Computed values

## Sn2FePtO6 (Cmmm, No. 65)
r2SCAN meta-GGA results
magnetization M: 0.4 μB/atom

## NiRuGe4 (R-3m, No. 166)
DFT (PBE) results
atomic volume: 17 Å^3/atom

## ScSbSe2Te (R3m, No. 160)
PBE+D2 results
computed min. direct gap: 0.616 eV

## niobium tetratelluride (NbTe4) (P4/mcc, No. 124)
r2SCAN meta-GGA results
C44: 14.98 GPa
νH: 0.240
speed of sound (longitudinal, polycrystalline): 3.249 km s⁻¹
polycrystalline transverse sound velocity: 1.900 km s⁻¹
ΘD (elastic): 201.7 K